We ran PBEsol+D3 on KMgPCl6 [P312] and found that its effective mass of electrons is 1.32 mₑ.
We ran PBEsol on CdZn5S4Se2 [P3m1] and found that its effective mass of electrons is 0.13 mₑ.
When Hg2MgZn3S6 [Cm] is calculated with LDA, the effective mass of electrons is 0.09 mₑ.
When Cd2AlNO2 [Cmc21] is calculated with HSE06, the effective mass of electrons is 0.27 mₑ.
When CsLiS [P63/mmc] is calculated with PBEsol, the effective mass of electrons is 0.33 mₑ.
When TlHCl2 [R-3m] is calculated with mBJ, the effective mass of electrons is 0.91 mₑ.
When RbNaCdTe2 [I-4m2] is calculated with EV93, the effective mass of electrons is 0.21 mₑ.
We ran PBEsol on ordered Sr0.8Ba0.2Te [I4/mmm] and found that its effective mass of electrons is 0.35 mₑ.
When Sc5AlN6 [P2/m] is calculated with rMS-RPBEl (remark: doubtful), the effective mass of electrons is 0.25 mₑ.
We ran r2SCAN on CsCu2BiCl6 [R-3] and found that its effective mass of electrons is 0.76 mₑ.
We ran r2SCAN on TiSnPt2S7Te [Cm] and found that its effective mass of electrons is 0.38 mₑ.
When Ba2SrAs2 [P-3m1] is calculated with r2SCAN, the effective mass of electrons is 0.42 mₑ.
When Mg2BeHgZn2Te4S2 [P1] is calculated with PBEsol, the effective mass of electrons is 0.14 mₑ.
We ran r2SCAN on SnGeSi4 [I-4m2] and found that its effective mass of electrons is 0.27 mₑ.
We ran SCAN on Ti2S4Br3Cl [P1] and found that its effective mass of electrons is 2.79 mₑ.
We ran vdW-DF2 on LiZn2AlSe4 [I-42m] and found that its effective mass of electrons is 0.14 mₑ.